DFT results

compound  symmetry  case  measured  theory  work function [eV]
Y₄AsTe₃  Cmmm  (201) slab  -  r2SCAN  2.99
L12 Al₃Ta  -  (111) slab  Al3Ta (phase not stated): work function = 3 eV (1500 K, approximate)  r2SCAN  4.45
Sc2Hf3N4  C2/m  (010) surface  -  r2SCAN  2.62
Pd₂Se  Pnma  (301) slab  -  r2SCAN+rVV10  5.13